r²SCAN run on Ga2MgGeN4(110) slab (I-42m, #121), terminated by N over 2 Ga and, on the other side, terminated by MgGeN2 over N finished: average surface energy = 1.98 J m-2, E_SS − E_V (filled surface states) = 0.35 eV, onset of empty surface states below the bulk CB edge = 0.17 eV, half the trace of the mean surface stress tensor (tensile positive) = -0.3 N/m
r²SCAN run on strontium titanium oxide(10-14) slab (R-3c, #167), terminated by O over SrTiO finished: isotropic surface stress f (tensile positive) = -0.1 N/m
HSE06 run on bixbyite indium sesquioxide (Ia-3, #206), S_O center finished: (2+/0) charge transition level above the VBM = 1.54 eV, (2+/0) charge transition level below the CBM = 1.06 eV
HSE06 run on NdCuS2 (P21/c), N on S's site, site 4e at 0.09 0.73 0.5 (remark: further charges may be stable; 4f levels left out) finished: (+/-) charge transition level above the VBM = 0.10 eV, (+/-) charge transition level below the CBM = 1.97 eV
r2SCAN+U run on MgMnC2O6(10-14) slab (R-3, #148), terminated by O over O and MgMnC2O2, from the bulk band edges finished: electron affinity (EA) = 1.9 eV
HSE06 run on double perovskite TaScSr2O6 (P2_1/c, #14), W_Ta center finished: (+/0) charge transition level above the VBM = 3.79 eV, (+/0) charge transition level below the CBM = 1.30 eV, (0/-) charge transition level above the VBM = 4.30 eV, (0/-) charge transition level below the CBM = 0.80 eV, (-/2-) charge transition level above the VBM = 4.85 eV, (-/2-) charge transition level below the CBM = 0.24 eV
r2SCAN+rVV10 with HSE06 band edges run on LaPS4 (I4_1/acd, #142), Ca_La center, 8a site at x = 0, y = 0.25, z = 0.38, growth conditions giving the lowest defect formation energy finished: formation energy (E_F = E_g/2) = 0.02 eV
r²SCAN run on Al3Au2PtZrHf2(011) slab (Amm2, #38), terminated by Zr over Au finished: work function = 3.5 eV
r2SCAN with HSE06 band edges run on AlHg2AgS4 (I-42m, #121), V_S center, at the allowed chemical potentials that minimize its formation energy (remark: further charges may be stable) finished: ΔE_f(q = +2) with the Fermi energy at the VBM = -0.30 eV, ΔE_f(q = 0) with the Fermi energy at the VBM = 1.40 eV
r2SCAN+rVV10 run on In0.875Mo0.125P (F-43m, #216), chemically disordered alloy finished: average In–P nearest-neighbor distance = 2.55 Å, average Mo–P nearest-neighbor distance = 2.38 Å
r2SCAN with HSE06 band edges run on CuY3GeSe7 (P6_3, #173), Cr_Cu center, at the allowed chemical potentials that minimize its formation energy (remark: further charges may be stable) finished: formation energy (E_F = E_g/2) = 1.20 eV
HSE06 run on 4H-carborundum (P6_3mc, #186), nearest-neighbor V_C–P_Si pair finished: binding energy for P_Si[+] + V_C[2+] -> (P_Si–V_C)[3+] (energy cost of separating the pair) = -0.94 eV, binding energy for P_Si[+] + V_C[+] -> (P_Si–V_C)[2+] (energy cost of separating the pair) = 0.13 eV, binding energy for P_Si[+] + V_C[0] -> (P_Si–V_C)[+] (energy cost of separating the pair) = 0.97 eV, binding energy for P_Si[+] + V_C[-] -> (P_Si–V_C)[0] (energy cost of separating the pair) = 1.59 eV, binding energy for P_Si[+] + V_C[2-] -> (P_Si–V_C)[-] (energy cost of separating the pair) = 1.92 eV
r2SCAN+rVV10 with HSE06 band edges run on wurtzite cadmium(II) selenide (P6_3mc, #186), Ti_Cd center finished: FWHM at 300 K of the luminescence from electron capture by a centre of charge +2 = 0.30 eV
r²SCAN run on CaF2-type nickel disilicide, Ta at infinite dilution (remark: it replaces Si) finished: ΔH_soln (at solute saturation) = 1.85 eV, ΔV on adding the solute = 7.9 Å³ per solute atom, vacancy–solute binding energy at the most strongly binding neighbor site = -0.38 eV
HSE06 run on AlZnSbTe (R3m, #160), C_Sb center finished: (0/-) charge transition level above the VBM = 0.05 eV, (0/-) charge transition level below the CBM = 2.00 eV
r²SCAN run on Zn4Ca2Sr(101) slab (Immm, #71), terminated by Sr over Ca and, on the other side, terminated by Ca over Zn finished: average surface energy = 0.73 J m-2, half the trace of the mean surface stress tensor (tensile positive) = 0.5 N/m
HSE06 run on TaBa2O5(100) slab (Pnma, #62), terminated by BaO2 over O, Ta and Ba, from the bulk band edges finished: electron affinity (EA) = 4.2 eV
r2SCAN with HSE06 band edges run on Lu2Sn2O7 (Fd-3m), Al on Sn's site (remark: further charges may be stable) finished: unpaired-electron count n_unp at a net charge of +2 = 1, unpaired-electron count n_unp at a net charge of 0 = 1, unpaired-electron count n_unp at a net charge of -1 = 0.00
r2SCAN with HSE06 band edges run on alpha-aluminum orthoarsenate, N_O center, 6c (0.12, 0.71, 0.79) finished: free-to-bound emission linewidth at 300 K (hole capture in charge state -1) = 0.76 eV
HSE06 run on NbLaCa2O6 (Pc, #7), Cr_Nb center finished: (+/0) charge transition level above the VBM = 0.80 eV, (+/0) charge transition level below the CBM = 4.30 eV, (0/-) charge transition level above the VBM = 1.48 eV, (0/-) charge transition level below the CBM = 3.62 eV, (-/2-) charge transition level above the VBM = 2.54 eV, (-/2-) charge transition level below the CBM = 2.56 eV
r2SCAN+rVV10 run on In2Ba3P4(001) slab (C2/c, #15), terminated by half a layer of Ba over In, from the bulk band edges finished: electron affinity (EA) = 2.0 eV
r2SCAN+rVV10 with HSE06 band edges run on GaCuLa2Se5 (Cmc2_1, #36), F_Se center, 4a site at (0, 0.31, 0.34) finished: (+/-) charge transition level above the VBM = 1.23 eV, (+/-) charge transition level below the CBM = 0.18 eV
r2SCAN+U run on schafarzikite-type NiSb2O4(100) slab, terminated by SbO2 (out of Sb2O2) over Sb (out of Sb2O2) and O finished: E_SS − E_V (filled surface states) = 0.59 eV, isotropic surface stress f (tensile positive) = 0.2 N/m
HSE06 run on dicalcium germanide(101) slab (Pnma, #62), terminated by CaGe over Ca, from the bulk band edges finished: IP = 3.2 eV